Simulation summary

## β-tin silicon, +2.4% uniaxial strain along [110], other dimensions held
GFN1-xTB (tight binding) results
density of states within about 0.2 eV of the Fermi level: 0.537 states/eV per atom
mean Fermi velocity: 8.100 10⁵ m/s
energy relative to the unstrained cell: 6.824 meV/atom
uniaxial stress, positive in tension: 5.347 GPa

## InGaAsBi (space group Cm, monoclinic)
PBEsol results
remark: doubtful
density of states within about 0.2 eV of the Fermi level: 0.063 states/eV per atom

## AuIn2Sn2Sb (space group R3m, rhombohedral), -1.2% biaxial strain in the (0001) plane
TPSS results
density of states within about 0.2 eV of the Fermi level: 0.404 states/eV per atom

## CuO2 (copper peroxide) (space group Cmcm, orthorhombic)
r2SCAN+rVV10 results
density of states within about 0.2 eV of the Fermi level: 0.652 states/eV per atom